crystal, system, method, remark, result
single Ni atom on a suspended 1T-PtSe2 monolayer containing a single Pt vacancy, -, RPBE on r2SCAN+rVV10 geometries, "not checked against measurements; a trap on the path costs more to leave; from below, a trap on the path costs more to leave", "activation energy for passing through the sheet from above, starting from the landing site 0.80 eV; E_b(bottom→top) through the sheet, referenced to the landing site 0.81 eV"
single Na atom on freestanding 1H-phase WS2 monolayer with two S vacancies on opposite faces at nearest sites, -, r2SCAN+rVV10, not checked against measurements, energy barrier for passing through the monolayer from the landing site 7.45 eV
"Li/1T-HfSe2 monolayer with one upper-face Se monovacancy (one Li atom, no substrate)", -, HSE06+rVV10 on r2SCAN+rVV10 geometries, not checked against measurements; may not be converged; a trap on the path costs more to leave, "activation energy for passing through the sheet from above, starting from the landing site 1.55 eV; E_b(bottom→top) through the sheet, referenced to the landing site 1.68 eV"
one Se atom on free-standing monolayer h-BN with a single N vacancy, "the relaxed defect's two sides differ, and one is called the upper", HSE06-D3(BJ) on r2SCAN+rVV10 geometries, "r2SCAN+rVV10 missed the one such barrier measured; only between two bound sites, not for getting free; leaving the opening costs more; partly strain, at r2SCAN+rVV10's lattice constant", barrier to pass through the sheet from where it lands (from above) 3.26 eV; barrier to pass through the sheet from where it lands (from below) 3.26 eV
one Pb atom on free-standing monolayer h-BN with a single N vacancy, -, rev-vdW-DF2 on r2SCAN+rVV10 geometries, not checked against measurements, "activation energy for passing through the sheet from above, starting from the landing site 6.38 eV; E_b(bottom→top) through the sheet, referenced to the landing site 6.38 eV"
"single Cs atom on Se-deficient freestanding monolayer 1H-WSe2, one Se atom removed from the top surface", -, rev-vdW-DF2 on r2SCAN+rVV10 geometries, not checked against measurements, "activation energy for passing through the sheet from above, starting from the landing site 10.22 eV; E_b(bottom→top) through the sheet, referenced to the landing site 9.70 eV"
one Ti atom on suspended graphene with a C mono-vacancy under 4% tensile biaxial strain, -, HSE06+rVV10 on r2SCAN+rVV10 geometries, not checked against measurements; the saddle is unconfirmed; leaving the opening costs more, energy barrier for passing through the monolayer from the landing site 2.65 eV
"lone ruthenium (Ru) atom on free-standing pristine monolayer 1H-MoS2, lattice stretched 6% in both in-plane directions", -, HSE06+rVV10 on r2SCAN+rVV10 geometries, not checked against measurements; may not be converged; a trap on the path costs more to leave; assumes that the spin changes freely, energy barrier for passing through the monolayer from the landing site 0.11 eV
one Sb atom on free-standing monolayer 1H-WS2 with one S vacancy in the upper face, -, HSE06+rVV10 on r2SCAN+rVV10 geometries, not checked against measurements, "activation energy for passing through the sheet from above, starting from the landing site 7.93 eV; E_b(bottom→top) through the sheet, referenced to the landing site 4.78 eV"
one Na atom on free-standing pristine monolayer 1H-MoTe2, -, r2SCAN+rVV10, not checked against measurements, energy barrier for passing through the monolayer from the landing site 3.50 eV
one W atom on suspended graphene with a C mono-vacancy under 2% tensile biaxial strain, -, rev-vdW-DF2 on r2SCAN+rVV10 geometries, not checked against measurements; leaving the opening costs more, energy barrier for passing through the monolayer from the landing site 3.72 eV
"one Ca atom on a free-standing 1H-WS2 sheet with a WS3 vacancy complex cut from the top side, three S neighbours of the missing W being absent", -, HSE06+rVV10 on r2SCAN+rVV10 geometries, not checked against measurements; leaving the opening costs more, "activation energy for passing through the sheet from above, starting from the landing site 1.17 eV; E_b(bottom→top) through the sheet, referenced to the landing site 1.09 eV"
isolated B atom on suspended monolayer h-BN with one N monovacancy, "the relaxed defect's two sides differ, and one is called the upper", r2SCAN+rVV10, "r2SCAN+rVV10 missed the one such barrier measured; only between two bound sites, not for getting free; leaving the opening costs more; changing places with one of the sheet's atoms may be far easier", barrier to pass through the sheet from where it lands (from above) 0.21 eV; barrier to pass through the sheet from where it lands (from below) 0.21 eV
one Fe atom on a free-standing GaSe monolayer missing one Se atom from its upper face, -, r2SCAN+rVV10, "not checked against measurements; a trap on the path costs more to leave; from below, a trap on the path costs more to leave; leaving the opening costs more", "activation energy for passing through the sheet from above, starting from the landing site 1.31 eV; E_b(bottom→top) through the sheet, referenced to the landing site 0.20 eV"
one Na atom on freestanding single-layer h-BN with an isolated N monovacancy, -, r2SCAN+rVV10, not checked against measurements, "activation energy for passing through the sheet from above, starting from the landing site 4.65 eV; E_b(bottom→top) through the sheet, referenced to the landing site 4.65 eV"
one C atom on free-standing monolayer h-BN with a single B vacancy, -, RPBE-D3(0) on r2SCAN+rVV10 geometries, "r2SCAN+rVV10 missed the one such barrier measured; only between two bound sites, not for getting free; partly strain, at r2SCAN+rVV10's lattice constant", energy barrier for passing through the sheet from the landing site 0.03 eV
single Cr adatom on a free-standing pristine 1T-HfSe2 monolayer, -, HSE06+rVV10 on r2SCAN+rVV10 geometries, not checked against measurements; may not be converged, energy barrier for passing through the monolayer from the landing site 2.82 eV
one Na atom on free-standing graphene with a divacancy whose 4 rim atoms are replaced by N, -, rev-vdW-DF2 on r2SCAN+rVV10 geometries, not checked against measurements; leaving the opening costs more, energy barrier for passing through the monolayer from the landing site 1.01 eV
isolated Sc atom on substrate-free 1H-WS2 single layer with two side-by-side through-thickness S divacancies, -, r2SCAN+rVV10, not checked against measurements, energy barrier for passing through the monolayer from the landing site 3.04 eV
one Cs atom on free-standing monolayer h-BN with a four-atom hole (one N and its three neighbours) whose 6 rim atoms are replaced by O, -, r2SCAN+rVV10, not checked against measurements, energy barrier for passing through the monolayer from the landing site 1.72 eV
single Zn atom on free-standing monolayer 1H-WS2 with a single W vacancy, -, r2SCAN+rVV10, "not checked against measurements; the atom falls into the opening, which then holds it; leaving the opening costs more", energy barrier for passing through the monolayer from the landing site 0.00 eV
"one Zr atom on free-standing monolayer h-BN with an isolated B vacancy, rim-substituted by 3 O atoms", -, rev-vdW-DF2 on r2SCAN+rVV10 geometries, "not checked against measurements; a trap on the path costs more to leave; the highest hop lies on one face, not in the crossing; assumes that the spin changes freely", energy barrier for passing through the monolayer from the landing site 0.85 eV
"one Rh atom on free-standing monolayer 1H-WS2 with two S vacancies, one in each face and as close as they can be", -, r2SCAN+rVV10, not checked against measurements, energy barrier for passing through the monolayer from the landing site 3.24 eV
single Mo atom on freestanding 1H-WS2 monolayer with two adjacent S vacancies in the top S layer, -, rev-vdW-DF2 on r2SCAN+rVV10 geometries, not checked against measurements; assumes that the spin changes freely, "activation energy for passing through the sheet from above, starting from the landing site 4.00 eV; E_b(bottom→top) through the sheet, referenced to the landing site 1.14 eV"